Calculated properties

Calculations on [Co(C$_{5}$H$_{7}$O$_{2}$)(H$_{2}$O)$_{4}$]²⁺ in aqueous solution (octahedral, quintet, ligand bound by 2 carbonyl O; ligand, in any protonation state: acetylacetonate) with ωB97M-V/SMD//B3LYP-D4 with no outer waters (remark: a ligand is largely a radical, so the oxidation state is only formal) yield an orbital energy of the HOMO of -10.400 eV, a lowest virtual orbital energy ε$_{L}$ (possibly a diffuse state) of -2.742 eV, an implicit-solvent free energy of solvation of -807.2 kJ mol⁻¹ and a magnitude of the dipole moment with the center of mass as origin of 4.63 D.
Calculations on [Cr(C$_{2}$H$_{4}$O$_{7}$P$_{2}$)(H$_{2}$O)$_{4}$]⁻ in aqueous solution (octahedral, quartet, ligand bound by 2 phosphoryl O, protonated at alcohol O; ligand, in any protonation state: 1-hydroxyethane-1,1-diphosphonate) with ωB97M-V/SMD//B3LYP-D4 with no outer waters yield an orbital energy of the HOMO of -9.490 eV, a lowest virtual orbital energy ε$_{L}$ (possibly a diffuse state) of 0.557 eV, an implicit-solvent free energy of solvation of -586.1 kJ mol⁻¹ and a magnitude of the dipole moment with the center of mass as origin of 31.54 D.
Calculations on [Ag(NO$_{3}$)(H$_{2}$O)$_{3}$] in aqueous solution (distorted tetrahedral, singlet, ligand bound by 1 O; ligand, in any protonation state: nitrate) with ωB97M-V/SMD//B3LYP-D4 with no outer waters yield an orbital energy of the HOMO of -9.850 eV, a lowest virtual orbital energy ε$_{L}$ (possibly a diffuse state) of 0.309 eV, an implicit-solvent free energy of solvation of -146.2 kJ mol⁻¹ and a μ of 17.10 D.
With ωB97M-V/SMD//B3LYP-D4 with no outer waters, we obtain for the hydrated CH$_{3}$O$_{3}$S⁻ ion in solution (singlet; ligand, in any protonation state: methanesulfonate) an orbital energy of the HOMO of -9.793 eV, a lowest virtual orbital energy ε$_{L}$ (possibly a diffuse state) of 1.113 eV, an implicit-solvent free energy of solvation of -288.1 kJ mol⁻¹ and a magnitude of the dipole moment with the center of mass as origin of 5.96 D.
With ωB97M-V/SMD//B3LYP-D4 with no outer waters, we obtain for the aqueous species Ru(C$_{2}$H$_{3}$O$_{2}$)$_{2}$(H$_{2}$O)$_{4}$⁺ (octahedral, doublet, ligand bound by 2 carboxyl O; ligand, in any protonation state: acetate) an orbital energy of the HOMO of -9.615 eV, a lowest virtual orbital energy ε$_{L}$ (possibly a diffuse state) of -1.156 eV, an implicit-solvent free energy of solvation of -343.4 kJ mol⁻¹ and a magnitude of the dipole moment with the center of mass as origin of 14.59 D.
With ωB97M-V/SMD//B3LYP-D4 with no outer waters, we obtain for the aqueous species HfCl$_{3}$(H$_{2}$O)$_{5}$⁺ (spin singlet, dodecahedral coordination) an orbital energy of the HOMO of -10.254 eV, a lowest virtual orbital energy ε$_{L}$ (possibly a diffuse state) of 0.370 eV, an implicit-solvent free energy of solvation of -389.1 kJ mol⁻¹ and a magnitude of the dipole moment with the center of mass as origin of 13.54 D.
With ωB97M-V/SMD//B3LYP-D4 with no outer waters, we obtain for the aqueous species In(NO$_{3}$)$_{2}$(H$_{2}$O)$_{4}$⁺ (octahedral, singlet, ligand bound by 2 O; ligand, in any protonation state: nitrate) an orbital energy of the HOMO of -10.866 eV, a lowest virtual orbital energy ε$_{L}$ (possibly a diffuse state) of 0.056 eV, an implicit-solvent free energy of solvation of -422.0 kJ mol⁻¹ and a magnitude of the dipole moment with the center of mass as origin of 3.23 D.
Calculations on the [Ru(NH$_{3}$)(H$_{2}$O)$_{5}$]³⁺ complex in water (geometry: octahedral, multiplicity: 2) with ωB97M-V/SMD//B3LYP-D4 with no outer waters yield an orbital energy of the HOMO of -10.648 eV, a lowest virtual orbital energy ε$_{L}$ (possibly a diffuse state) of -1.697 eV, an implicit-solvent free energy of solvation of -1954.7 kJ mol⁻¹ and a magnitude of the dipole moment with the center of mass as origin of 3.99 D.